formula & symmetry & system & functional & result \\
\hline
rocksalt aluminum phosphide & - & - & HISS & cell volume per atom 15.8 A^3/atom \\
InGa$_{2}$As$_{3}$ & I-4m2 & - & SG4 & ΔE$_{f}$ -0.22 eV atom⁻¹ \\
Sr$_{3}$S$_{2}$Te & P-3m1 & - & PBEsol+D3(BJ) & ΔE$_{f}$ -2.13 eV atom⁻¹ \\
Sr$_{2}$Au$_{3}$Si & R-3m & - & PET-OMat-S (machine-learned potential) & elastic stiffness constant C$_{44}$ 14.21 GPa; isotropic Poisson ratio (VRH) 0.369; aggregate compressional wave velocity V$_{P}$ 2.875 km/s; v$_{t}$ (polycrystal) 1.308 km/s; Θ$_{D}$ (elastic) 154.8 K \\
kesterite-type MgCu$_{2}$SnSe$_{4}$ & - & - & r2SCAN50 & calculated bandgap energy 3.92 eV \\
KLiPdCl6 & P312 & -0.8% biaxial strain in the (11-20) plane & DFT-r2SCAN & cell volume per atom 26.5 A^3/atom \\
Te2AsPSe & C2/m & - & SCAN+rVV10 & hole eff. mass (directional harmonic avg.) 0.256 m₀ \\
Lu$_{2}$Sc$_{4}$TaO$_{12}$ & P1 & - & DFT-r2SCAN & maximum zone-centre vibrational frequency of the computational cell 788.1 cm⁻¹; ΔH$_{mix}$ relative to Sc$_{6}$TaO$_{12}$ (R-3) and Lu$_{6}$TaO$_{12}$ (R-3) 5.346 meV per atom \\
Mg$_{3}$Y$_{6}$Cu$_{2}$Ni & Cmmm & - & MACE-MPA-0 (machine-learned potential) & ΔE$_{f}$ -0.19 eV atom⁻¹ \\
TaSiP & P4/nmm & - & DFT (LDA) & DOS near E$_{F}$ (about ±0.2 eV) 0.229 states/eV per atom \\
MgZn$_{2}$S$_{3}$ & Cmc2$_{1}$ & - & DFT-HSE06 & calculated smallest valence-to-conduction band gap at the same k-point 3.831 eV \\
BaSr$_{2}$MgTe$_{4}$ & Cmmm & - & DFT-r2SCAN & calculated bandgap energy 1.97 eV \\
BaLa$_{2}$ZnS$_{5}$ & I4/mcm & - & DFT-r2SCAN & lowest optical-branch frequency at the BZ center (negative for an imaginary mode) 62.66 cm⁻¹; ε$_{∞}$ (isotropic average) 6.255; n$_{∞}$ (orientational average) 2.501 \\
ScPd$_{2}$Cu & I4/mmm & - & DFT-r2SCAN & cell volume per atom 15.2 A^3/atom \\
ordered Al$_{0.5}$In$_{1.5}$S$_{2}$Se & Cm & - & DFT-PBEsol & cell volume per atom 28.7 A^3/atom \\
BaCdW$_{2}$O$_{8}$ & I-4m2 & - & DFT-PBEsol & lowest optical-branch frequency at the BZ center (negative for an imaginary mode) -118.8 cm⁻¹; ε$_{∞}$ (isotropic average) 3.558; n$_{∞}$ (orientational average) 1.886; Δn (n$_{e}$ − n$_{o}$) 0.093 \\